Simulation summary

With PBEsol+DMFT, we obtain for Pd3Ag (space group Pmm2, no. 25) a largest lasting moment of a d shell in the paramagnet of 0.102 μB, a largest instantaneous moment of a d shell of 0.685 μB and a mass enhancement of the quasiparticles of 1.192.